1. Cs2CdO2 (I4/mmm, #139), at the lattice parameters of Rb2CdO2: M11 computed smallest direct gap 8.095 eV
2. Nb4B2SnS (P-6m2): LDA volume 15 Å³ per atom
3. CuSnSbTe (R3m, #160): PBEsol density of states within about 0.2 eV of the Fermi level 0.156 states/eV per atom, mean Fermi velocity 5.168 10⁵ m/s, shear modulus (Hill average) 20.29 GPa, Young's modulus (Hill average) 53.79 GPa, elastic constant C11 81.91 GPa, elastic constant C12 39.80 GPa
4. KLiAl2Si2 (P4mm): HSE06 (remark: doubtful: it includes the strain energy of another functional's geometry) formation energy -0.1 eV per atom
5. RbPtO6I (P312, #149): MACE-MPA-0 (machine-learned potential) volume 17 Å³ per atom
6. CdH4O2Br2 (C2/m, #12): evGW@r2SCAN computed band gap 6.5 eV
7. Ag5Se (P-62m, #189): PBEsol density of states within about 0.2 eV of the Fermi level 0.159 states/eV per atom, Drude plasma energy (mean over directions) 3.904 eV, Drude plasma energy (in the basal plane) 3.233 eV, Drude plasma energy (along c) 4.981 eV, resistivity times mean free path, ρλ (mean over directions) 26.32 10⁻¹⁶ Ω m², resistivity times mean free path, ρλ (in the basal plane) 37.87 10⁻¹⁶ Ω m²
8. SrCaNI (R-3m): HSE06 (remark: without LO-TO splitting) highest zone-center phonon 450 cm⁻¹
9. Al4NP2As (Pm, #6): TPSSh volume 18 Å³ per atom
10. Ca4Ir3RhAg2 (Cm, #8): r2SCAN+SOC density of states within about 0.4 eV of the Fermi level 0.527 states/eV per atom, energy of mixing from Ca2Rh2Ag and Ca2Ir2Ag in the Immm structure 6.995 meV/atom
11. InAl2As3 (Imm2, #44), ε_biax = -3.6% in the (001) plane, all other strains zero: r2SCAN (remark: without LO-TO splitting) highest zone-center phonon 395 cm⁻¹
12. RbCoSe2 (I-4m2): HISS lowest optical phonon at the zone centre (negative if imaginary) -39.15 cm⁻¹